Computed values

Ti2Pt2SSe7 in P3m1, neutral antisite S on the Se sublattice (SSe) (site 2 of 7), 36-atom supercell; optB88-vdW; DOS within ~0.4 eV of E_F: 0.359 states/eV per atom
SrPdIn4 in P21/m; DFT (r2SCAN); DOS within ~0.4 eV of E_F: 0.375 states/eV per atom
Au12CuIn3 in P4/mmm, neutral Au vacancy (site 2 of 5), 32-atom cell; DFT-PBEsol; DOS within ~0.4 eV of E_F: 0.330 states/eV per atom
Ta8Ir in I4/mmm; optPBE-vdW; DOS within ~0.4 eV of E_F: 0.921 states/eV per atom
Mg7Ga4 in P-6m2, Pb substituting for Ga (PbGa) (11-fold site), 1 out of 12; DFT (r2SCAN); DOS within ~0.4 eV of E_F: 0.288 states/eV per atom
Sc2ZrS3 in P63/mmc, Ti substituting for Zr (TiZr), 1 out of 6; r2SCAN+SOC; DOS within ~0.4 eV of E_F: 0.465 states/eV per atom
Ba4BiSe2 in I41/amd; r2SCAN+SOC (remark: doubtful: the average over energy may be far from the value at the Fermi level itself, and can even change the other way); DOS within ~0.4 eV of E_F: 0.648 states/eV per atom
TiMo5Al2 in R-3m, neutral Mo vacancy (next to 4 Al, 9 Mo and 1 Ti), 32-atom cell; HISS; DOS within ~0.4 eV of E_F: 0.536 states/eV per atom
Mo2V2S3Se5 in Pm; DFT-PBEsol; DOS within ~0.4 eV of E_F: 0.542 states/eV per atom
hexagonal NbB2, S substituting for B (SB), 1 out of 16; vdW-DF3-opt2; DOS within ~0.4 eV of E_F: 0.421 states/eV per atom
Zr2AlN in R-3m, neutral Zr vacancy (VZr), 52-atom supercell; r2SCAN+SOC; DOS within ~0.4 eV of E_F: 0.367 states/eV per atom
Y2RhAl8 in P4/mmm, Zn substituting for Al (ZnAl) (site 3 of 3), x_Zn = 3.12%; DFT-PBEsol; DOS within ~0.4 eV of E_F: 0.296 states/eV per atom